{"formula": "tetragonal HfZr3N4", "sg": "P4/mmm", "xc": "PET-OMAD-S (machine-learned potential)", "lowest optical-branch frequency at the BZ center (negative for an imaginary mode) [1/cm]": 114.6}
{"formula": "BaAu2BiSb", "sg": "P4/nmm", "xc": "PET-OMAD-S (machine-learned potential)", "lowest optical-branch frequency at the BZ center (negative for an imaginary mode) [1/cm]": -38.88}
{"formula": "LaNi2In", "sg": "P63/mmc", "xc": "PET-OMat-S (machine-learned potential)", "lowest optical-branch frequency at the BZ center (negative for an imaginary mode) [1/cm]": 54.86}
{"formula": "monoclinic Sn3GeSSe7", "sg": "Cm", "xc": "PET-MAD-S 1.6+D3(BJ) (machine-learned potential)", "lowest optical-branch frequency at the BZ center (negative for an imaginary mode) [1/cm]": 44.42}
{"formula": "monoclinic Ba2N2At", "sg": "C2/c", "xc": "DFT (PBEsol)", "lowest optical-branch frequency at the BZ center (negative for an imaginary mode) [1/cm]": 47.66}
{"formula": "tetragonal Sc3Ni2Ga", "sg": "P4/mmm", "xc": "PET-OMat-S (machine-learned potential)", "lowest optical-branch frequency at the BZ center (negative for an imaginary mode) [1/cm]": 93.98}
{"formula": "CaBiS2Br", "sg": "C2/m", "xc": "DFT (PBEsol)", "lowest optical-branch frequency at the BZ center (negative for an imaginary mode) [1/cm]": 33.24}
{"formula": "rhombohedral ZrNb2CrC4", "sg": "R3m", "xc": "PET-OMat-S (machine-learned potential)", "lowest optical-branch frequency at the BZ center (negative for an imaginary mode) [1/cm]": 108.3}
{"formula": "orthorhombic Mg8PdAu2", "sg": "Immm", "xc": "PET-OMat-S (machine-learned potential)", "lowest optical-branch frequency at the BZ center (negative for an imaginary mode) [1/cm]": 55.17}
{"formula": "tetragonal Hf4CuZn", "sg": "P4/mcc", "xc": "DFT (PBEsol)", "lowest optical-branch frequency at the BZ center (negative for an imaginary mode) [1/cm]": 65.12}
{"formula": "monoclinic Ru2Co2NiSi10", "sg": "C2/m", "xc": "DFT (PBEsol)", "lowest optical-branch frequency at the BZ center (negative for an imaginary mode) [1/cm]": 104.0}
{"formula": "Fe3CoNi", "sg": "P4mm", "xc": "DFT (PBEsol)", "lowest optical-branch frequency at the BZ center (negative for an imaginary mode) [1/cm]": 60.01}